Computed values

Compound  Space group  System  Method  Result
TaNO  I4₁md  -4.5% biaxial strain in the (001) plane, other dimensions held  PET-MAD-S 1.6+D3(BJ) (machine-learned potential)  lowest optical phonon frequency at Γ (imaginary shown as negative) -102.0 cm^-1
Sb₄Se₂S  R3̄m  at 1.5 GPa  r²SCAN+D3(BJ)  lowest optical phonon frequency at Γ (imaginary shown as negative) 29.98 cm^-1
InGa2Al2P5  Cm  -  r²SCAN  lowest optical phonon frequency at Γ (imaginary shown as negative) 72.56 cm^-1; orientationally averaged electronic relative permittivity εr,∞ 8.574; directionally averaged long-wavelength refractive index 2.928
BaCaAs2  P-6m2  -  PET-OMAD-S (machine-learned potential)  lowest optical phonon frequency at Γ (imaginary shown as negative) 95.24 cm^-1
ScBiO₃  Cc  +3% biaxial strain in the (100) plane  GGA-PBEsol  lowest optical phonon frequency at Γ (imaginary shown as negative) 24.47 cm^-1; orientationally averaged electronic relative permittivity εr,∞ 5.775; directionally averaged long-wavelength refractive index 2.403
LaRuRhAs₂  I4̄m2  -  PET-MAD-S 1.6 (machine-learned potential)  lowest optical phonon frequency at Γ (imaginary shown as negative) 78.00 cm^-1
Cu₂ZnAl₂Se₅  Cm  -  r²SCAN  lowest optical phonon frequency at Γ (imaginary shown as negative) 50.48 cm^-1
InAl6Sb7  R3m  -  PET-OMat-S+D3(BJ) (machine-learned potential)  lowest optical phonon frequency at Γ (imaginary shown as negative) 24.67 cm^-1